Computed values

compound, space group, method, result
La6AsP2Te3, C2/m, r2SCAN+rVV10, imaginary part of the dielectric constant due to interband transitions at 3 eV 5.8; imaginary part of the dielectric constant due to interband transitions at 5 eV 8.7
C9H12OS5, P-1, r2SCAN+rVV10, elastic tensor component C44 9.1 GPa; elastic tensor component C55 8.7 GPa; elastic tensor component C66 7.4 GPa; elastic tensor component C14 -0.8 GPa; elastic tensor component C15 -3.5 GPa; elastic tensor component C16 3.0 GPa
YScPt4Si2, Amm2, r2SCAN, unscreened free-carrier plasma energy ħω_p 3.66 eV; lowest principal unscreened plasma frequency 2.79 eV; lowest bulk plasmon energy 17.64 eV; percentage of solar radiation absorbed by an opaque slab 51 %; visible light transmission (VLT) through a 10 nm film 21 %; energy width ΔE of the hyperbolic window 0.00 eV
La2MgS4, I-42d, r2SCAN, valence-band separation Ev1 − Ev2 0.00 eV